Mo [Im-3m], randomly placed Cl atoms on Mo sites, 6.0 per 100 lattice sites, atoms at rest, averaged over directions by LDA + Kubo-Greenwood on PBEsol geometries => residual electrical resistivity 49.9 micro-ohm cm, ρ_res/c (c = defect concentration) 8.3 μΩ cm per % of sites
NiSi [#62], randomly distributed substitutional Co on Ni sites, c = 12.0/100 per lattice site, or 24% relative to Ni sites only, static ions, directional average by PBEsol + Kubo-Greenwood (remark: over 15% unsure, as the sampled cells differ) => residual electrical resistivity 26.9 micro-ohm cm, ρ_res/c (c = defect concentration) 2.2 μΩ cm per % of sites